{"compound": "a-SiO₂ slab with 4.1 surface OH per nm²", "system": "reaction O-H* + RuCpEt(CO)2 → O-RuEt(CO)2* + CpH (RuCpEt(CO)2 = dicarbonyl(cyclopentadienyl)(ethyl)ruthenium) at a full inhibitor layer of bis(dimethylamino)dimethylsilane (bound by SiMe2(NMe2)2 + H* → SiC4H12N* + C2H7N; 2.1 per nm²), 1.45 nm² cell, gas at 10 Pa", "method": "transition-state theory on HSE06-D3(BJ)//r2SCAN+rVV10", "remark": "not checked against measurements; an unconfirmed saddle; one patch of a glass that a learned potential made; the separated products may be too high; the slab has a lower form; with estimated vibrations", "log10 of the net rate per site in s⁻¹ at 150 °C, ignoring competing reactions": -23.6, "log10 of the net rate per site in s⁻¹ at 250 °C, ignoring competing reactions": -19.5, "log10 of the net rate per site in s⁻¹ at 350 °C, ignoring competing reactions": -16.6}